DFT results

a free-standing (110) film of 6 cation layers cut from tetragonal (P42/nmc) ZrO2, indexed on a 3.6 × 3.6 × 5.2 Å cell, with 2 × (O replaced by NH) on each face per 26 Å² cell
functional: LDA on r2SCAN+rVV10 geometries
remark: not checked against measurements; the bare film is only metastable; it may have no barrier to the lower form; only metastable
energy of reaction of the bare film with NH3 to release H2O, per O replaced by NH (exothermic if negative): 0.766 eV

In2O3 (amorphous), O atom (bonded to 4 In; 3.63 Å from the defect) at an O vacancy holding one H (charge -1; as H on metal; the missing O was bonded to 4 In; nearest metals In at 1.9 Å, In at 2.2 Å, In at 2.4 Å, In at 2.4 Å and In at 3.4 Å)
functional: LAK on r2SCAN geometries
remark: such values missed their lab check; a learned potential made the glass; it may ionize in a larger cell; metals trap two of the electrons, and in HSE06 such forms are almost never as stable as charge +1; includes a lasting rearrangement of the glass; the sign means little, as η is near 1
electric quadrupole coupling constant C_Q of the O-17 nucleus: 2.98 MHz

α-alumina, iridium interstitial defect (Ir(i)), q = +1
functional: DFT-r2SCAN
remark: such values missed their lab check
initial-state O 1s BE shift vs. pristine bulk (one atom, 3.0 Å from defect center): 0.47 eV
mean initial-state O 1s binding energy shift of 2 atoms at 3.6 Å from the defect centre, relative to the pristine crystal: 0.74 eV
initial-state O 1s BE shift vs. pristine bulk (one atom, 3.8 Å from defect center): 0.65 eV

one H atom filling a single Co vacancy 0.9 Å beneath the Co/Si-terminated (100) facet of CoSi, H displaced to one side of the vacant site, energy includes forming the vacancy
functional: rev-vdW-DF2
remark: this method missed its lab check on pure metals
ΔE_seg (this site minus the equivalent site at 4.3 Å depth): -0.78 eV

tetragonal (P42/nmc) Hf0.5Zr0.5O2 with Sr on 3.12% of the cation sites and Ta on 6.25% of the cation sites, stress-free, one quasi-random Zr15Hf14Ta2SrO64 cell
functional: HSE06 on r2SCAN+rVV10 geometries
remark: not checked against measurements; the tetragonal cell is distorted, and is tetragonal only on average
top of the occupied states relative to that of the polar Pca2_1 phase, anion-aligned: -0.08 eV
CBO with respect to the polar Pca21 phase, aligned at the anions: -0.02 eV

the reaction NiCp(NO)* → Ni(cyclo[CCHCHCHCH])(NO)* + H* on Ni-terminated δ-Ni2Si(100) (axes b < a < c) precovered with 5.7 CH3 per nm², 1.05 nm² cell
functional: harmonic transition-state theory on optB88-vdW//rev-vdW-DF2
remark: the same calculation in rev-vdW-DF2 missed its lab check on clean surfaces' barriers; the layer rearranges into a higher form than its reference, and a lower one may exist; may be too fast, as any rise to the separated fragments isn't counted
log10 k_fwd (s⁻¹) at 200 °C: -0.2
log10 k_fwd (s⁻¹) at 300 °C: 2.3
log10 k_fwd (s⁻¹) at 400 °C: 4.0
log10(sr) at 300 °C, with sr the reactive sticking coefficient without blocking by the layer: -0.8

OH-covered amorphous SiO2 (4.1 nm⁻²), etch step (*O)3SiF + HF(g) → (*O)2SiF2 + *OH (HF breaking the Si-O back bond), initial first coordination shell of one Si: F at 1.59 Å and O at 1.60, 1.63, 1.63 Å, in-plane cell area 1.45 nm²
functional: ωB97M-V//r2SCAN+rVV10
remark: not checked against measurements; one patch of a glass that a learned potential made; one site of one small amorphous model; the reference surface relaxed to a lower form; the surface is metastable, as it has a lower form
adsorption energy before reaction (negative if bound): -0.62 eV

silicon, platinum-arsenic pair (Pt(Si)–As(Si)), net spin moment: 1 μB for charge 0, 2 μB for charge -1
functional: DFT-r2SCAN
remark: the spin is unsure; one charge would lose its carrier to a band; such barriers missed their lab check, and real ones can be far lower
classical barrier for electron capture at charge state 0 (configuration-coordinate diagram): 0.03 eV
Marcus barrier for electron capture in charge state 0: 0.03 eV
hole capture barrier from Marcus theory (initial charge state -1): 1.32 eV

amorphous In-Zn oxide (In:Zn = 1:2), Zn atom (with a share of the trapped electrons; neighbours O at 1.92 and 1.99 Å; nearest metal Zn at 2.43 Å; 4.69 Å from the defect) at interstitial H (charge -1; as a hydroxyl; nearest metals Zn at 2.5 Å, Zn at 2.5 Å, In at 2.7 Å, In at 2.9 Å and Zn at 3.0 Å)
functional: DFT-r2SCAN
remark: such values missed their lab check; a learned potential made the glass; it may ionize in a larger cell; metals trap two of the electrons, and in HSE06 such forms are almost never as stable as charge +1; includes a lasting rearrangement of the glass
⁶⁷Zn quadrupolar coupling constant C_Q: 41.1 MHz
quadrupolar asymmetry parameter ηQ: 0.69

transition state of the gas-phase ligand exchange Pt(CH3)2(cod) + SiH2Cl2 → PtH(CH3)(cod) + SiHCl2CH3, singlet path, step 2 of 2; cod: 1,5-cyclooctadiene
functional: ωB97X-D3(BJ)
silicon–carbon distance for the bond that the reaction forms: 2.08 Å
Si-C Mayer bond order (bond formed by the reaction): 0.78

C interstitial near the amorphous HfO2/amorphous InGaZn4O7 interface, 4.5 Å into the amorphous InGaZn4O7 from interface 2, bonded to 3 O at charge +4, bonded to 1 Ga + 2 O at charge +2
functional: DFT-r2SCAN
remark: one site in one model; one charge is only metastable; the glass itself may hold the carrier; includes a wider rearrangement of the stack; the defect moves or rebonds away from this site; not converged with the cell's size; the same calculation in HSE06 missed its lab check
+4/+3 CTL referenced to the VBM of amorphous InGaZn4O7: 1.64 eV

one O2 molecule on free-standing pristine monolayer InSe, in its physisorption well
functional: RPBE-D3(0) on r2SCAN+rVV10 geometries
remark: the molecule can also react with the sheet
magnetic moment from the integrated net spin density: 2 Bohr magnetons

a single Cr adatom on Cu(110)
functional: transition-state theory on RPBE with r2SCAN+rVV10's prefactor
remark: the same calculation in r2SCAN+rVV10 missed its lab check on barriers; only a scale, as the barrier is under 3 kT
adatom hop rate per path along the easy diffusion direction at 400 °C: 1.2e+11 s⁻¹

SnF4(001), reaction Sn* + 4 F* + 3 H(Me2amd)(g) → Sn vacancy + SnF(Me2amd)3(g) + 3 HF(g) (Me2amd = N,N'-dimethylacetamidinate) at a top Sn atom (originally bonded to 6 F), 1.65 nm² cell
functional: RPBE//r2SCAN+rVV10
remark: r2SCAN+rVV10 missed its lab check on which materials etch
overall reaction energy per atom removed: 2.37 eV

periodic bulk crystal of MnCl2 [R-3m], etch reaction MnCl2(s) + 2 H2O(g) → Mn(OH)2(g) + 2 HCl(g)
functional: ωB97M-V//r2SCAN+rVV10
remark: only r2SCAN+rVV10 has a lab check's verdict
overall reaction energy per atom removed: 4.34 eV

rhombohedral BaTiO3 [R3m], Ir on Ti's site
functional: DFT-r2SCAN
d_min(Ir–O), q = -1: 2.07 Å
Δr(Ir) from the lattice site, q = -1: 0.11 Å